crystal  symmetry  system  theory  remark  highest zone-center phonon frequency [cm-1]
KBiS2 (potassium bismuth disulfide)  P-3m1  -  DFT-r2SCAN  without LO-TO splitting  255
AgMg2GaO4  I-42m  +1.12% shear strain between [001] and [100]  DFT-HSE06  without LO-TO splitting  657
GaMg2Ge  R3m  -  DFT-PBEsol  without LO-TO splitting  251
LiScO2 (lithium scandium oxide)  I-42d  -  DFT-PBEsol  without LO-TO splitting  652